CdAlBiTe (R3m) by r2SCAN+rVV10 -> formation energy -0.2 eV/atom
vanadium monotelluride (VTe) (P4/nmm) by r2SCAN+rVV10 -> formation energy -0.3 eV/atom
ScGa11Si36C36N12 (Cm) by r2SCAN -> formation energy -0.4 eV/atom
Mg14CdAl (P-6m2) by r2SCAN -> formation energy 0.0 eV/atom
Y4BiS2 (Cmcm) by r2SCAN+rVV10 -> formation energy -1.7 eV/atom
MgPdTe (Pnma) by r2SCAN -> formation energy -0.7 eV/atom
LaBiO3 (R3c) by HSE06 -> formation energy -2.3 eV/atom
Ca3Al3N5 (P-1) by r2SCAN+rVV10 -> formation energy -1.4 eV/atom